DFT results

monoclinic MnAl7Nb8O31F [Pm] | r²SCAN0 (remark: the magnetic order is undecided) | largest site-resolved magnetic moment: 4.12 μ_B | magnetisation μ0M: 0.10 T
D022 VAl3 [I4/mmm] | r²SCAN | ρ_calc: 3.79 g cm⁻³ | decomposition energy (negative if stable): -108 meV/atom | atomization energy per atom: 4.20 eV/atom | density of states at the Fermi energy: 0.17 per eV per atom
monoclinic Pb2YSbO6 [C2/c] | G0W0@r²SCAN (with r²SCAN's spin-orbit coupling added) | computed G0W0+SOC direct band gap: 4.12 eV | computed G₀W₀+SOC gap difference Eg(direct) − Eg(fundamental): 0.01 eV
orthorhombic CsInH4 [Pnma] | r²SCAN | computed band-gap energy: 5.08 eV